crystal, space group, theory, result
K3TmBi2S6, "C2/m, No. 12", r2SCAN+rVV10, nearest neighbours (Tm–S) 2.73 Å; nearest neighbours (Bi–S) 2.83 Å; nearest neighbours (K–S) 3.14 Å
Cs2AgAl3F12, "R-3m, No. 166", r2SCAN meta-GGA, "electrons per atom (filled shells, Cs 5p) 5.9; band centre from the valence band top (filled shells, Cs 5p) -6.76 eV; electrons per atom (filled shells, Ag 4d) 10; band centre from the valence band top (filled shells, Ag 4d) -0.53 eV; electrons per atom (filled shells, Al 3p) 0.5; band centre from the valence band top (filled shells, Al 3p) -6.23 eV"
Ca2MgPd4Sn3, "P-4m2, No. 115", r2SCAN meta-GGA, colour CIELAB (L*) 83; colour CIELAB (a*) 2; colour CIELAB (b*) 17; colour CIELAB (C*) 17
ordered SnSe1.5S0.5, "P-1, No. 2", r2SCAN+rVV10, formation energy -0.45 eV per atom
PbZnSn2Cl8, "P-1, No. 2", r2SCAN+rVV10, electron effective mass 1.40 electron masses
Ba2MgPt2Sn3, "Cm, No. 8", r2SCAN meta-GGA, reflectance (450 nm) 42 %; reflectance (550 nm) 45 %; reflectance (633 nm) 46 %; reflectance (650 nm) 46 %
Y2Ir5Zn5, "Pmmm, No. 47", r2SCAN meta-GGA, interband ε2 (0.5 eV) 64; interband ε2 (0.75 eV) 52; interband ε2 (1 eV) 40; interband ε2 (1.25 eV) 33; interband ε2 (1.5 eV) 28; interband ε2 (2 eV) 18
Sc4BiSb3, "I4/mmm, No. 139", r2SCAN+rVV10, states at Fermi level with spin-orbit coupling 0.16 per eV per atom